Calculated properties

FeCu12In3 (P4/mmm) / GGA-PBEsol / average DOS within approximately ±0.4 eV of the Fermi level: 0.445 states/eV per atom / near-E_F spin polarization: -35.78 % / maximum site-projected spin moment: 2.643 Bohr magnetons
Pd4ZnO8 (No. 166) / r²SCAN / average DOS within approximately ±0.4 eV of the Fermi level: 0.568 states/eV per atom
Ti2W2CoPt3Si8 (No. 12), at 16 GPa / GGA-PBEsol / average DOS within approximately ±0.4 eV of the Fermi level: 0.461 states/eV per atom
PtNi3 (I4/mmm), spins alternating (100) planes / GGA-PBEsol / average DOS within approximately ±0.4 eV of the Fermi level: 2.031 states/eV per atom / maximum site-projected spin moment: 0.000 Bohr magnetons / E − E(FM start): 39.35 meV per Ni atom